Simulation summary

Ba₂GeP₂ (P2₁/c) (temperature: 300, mass of: Ge, mass: 300.0) was studied in Boltzmann equation in r²SCAN+rVV10, with Ge's mass set to 300, where its average lattice thermal conductivity at 300 K (BTE, r2SCAN) with the atomic mass of one element changed equals 1.78 W m⁻¹ K⁻¹, its lattice thermal conductivity along the most conductive direction at 300 K (BTE, r2SCAN, atomic mass of one element changed) equals 2.10 W m⁻¹ K⁻¹, its minimum over directions of the lattice thermal conductivity κl at 300 K from r2SCAN Boltzmann transport with mass substitution on one element equals 1.58 W m⁻¹ K⁻¹, its lattice thermal conductivity anisotropy κ_max/κ_min at 300 K with one element's mass changed (BTE, r2SCAN) equals 1.33, its r2SCAN BTE isotope-pure κph at T = 300 K, averaged over directions, with one element assigned a different mass equals 1.83 W m⁻¹ K⁻¹ and its average frequency-normalised phonon broadening at 300 K from Boltzmann transport in r2SCAN with a modified mass for one element equals 1.25 %. Within Boltzmann equation in r²SCAN, with B's mass set to 1, FeB₂ (Pnma) (temperature: 300, mass of: B, mass: 1.0) is found to have an average lattice thermal conductivity at 300 K (BTE, r2SCAN) with the atomic mass of one element changed of 380.59 W m⁻¹ K⁻¹, a lattice thermal conductivity along the most conductive direction at 300 K (BTE, r2SCAN, atomic mass of one element changed) of 393.78 W m⁻¹ K⁻¹, a minimum over directions of the lattice thermal conductivity κl at 300 K from r2SCAN Boltzmann transport with mass substitution on one element of 370.84 W m⁻¹ K⁻¹, a lattice thermal conductivity anisotropy κ_max/κ_min at 300 K with one element's mass changed (BTE, r2SCAN) of 1.06, a r2SCAN BTE isotope-pure κph at T = 300 K, averaged over directions, with one element assigned a different mass of 614.75 W m⁻¹ K⁻¹ and an average frequency-normalised phonon broadening at 300 K from Boltzmann transport in r2SCAN with a modified mass for one element of 0.08 %. PtZnMgO₄ (Imma) (temperature: 300, mass of: Pt, mass: 24.3) was studied in Boltzmann equation in r²SCAN, with Pt's mass set to 24.3, where its average lattice thermal conductivity at 300 K (BTE, r2SCAN) with the atomic mass of one element changed equals 23.26 W m⁻¹ K⁻¹, its lattice thermal conductivity along the most conductive direction at 300 K (BTE, r2SCAN, atomic mass of one element changed) equals 27.53 W m⁻¹ K⁻¹, its minimum over directions of the lattice thermal conductivity κl at 300 K from r2SCAN Boltzmann transport with mass substitution on one element equals 20.20 W m⁻¹ K⁻¹, its lattice thermal conductivity anisotropy κ_max/κ_min at 300 K with one element's mass changed (BTE, r2SCAN) equals 1.36, its r2SCAN BTE isotope-pure κph at T = 300 K, averaged over directions, with one element assigned a different mass equals 23.86 W m⁻¹ K⁻¹ and its average frequency-normalised phonon broadening at 300 K from Boltzmann transport in r2SCAN with a modified mass for one element equals 0.90 %. Cd₄HgTe₅ (R3m) (temperature: 300, mass of: Hg, mass: 112.4) was studied in Boltzmann equation in r²SCAN+rVV10, with Hg's mass set to 112.4, where its average lattice thermal conductivity at 300 K (BTE, r2SCAN) with the atomic mass of one element changed equals 1.75 W m⁻¹ K⁻¹, its lattice thermal conductivity along the most conductive direction at 300 K (BTE, r2SCAN, atomic mass of one element changed) equals 1.82 W m⁻¹ K⁻¹, its minimum over directions of the lattice thermal conductivity κl at 300 K from r2SCAN Boltzmann transport with mass substitution on one element equals 1.61 W m⁻¹ K⁻¹, its lattice thermal conductivity anisotropy κ_max/κ_min at 300 K with one element's mass changed (BTE, r2SCAN) equals 1.13, its r2SCAN BTE isotope-pure κph at T = 300 K, averaged over directions, with one element assigned a different mass equals 1.76 W m⁻¹ K⁻¹ and its average frequency-normalised phonon broadening at 300 K from Boltzmann transport in r2SCAN with a modified mass for one element equals 4.88 %.